Simulation summary

compound  system  theory  remark  result
zircon-type ZrSiO4  F-for-O substitution neighboring a La-for-Zr substitution  HSE  F_O–La_Zr(-2) has rearranged away from the named sites; the host may rearrange around F_O–La_Zr(-2)  ε(0/2-) − Ev 5.70 eV; Ec − ε(0/2-) 0.75 eV
Ruddlesden–Popper Ba3Zr2O7(112) slab  terminated by Ba (out of BaO), with O (out of BaO) and 2 O beneath  r²SCAN  -  depth of empty surface states below the conduction band minimum 0.29 eV; azimuthally averaged tensile surface stress 1.0 N/m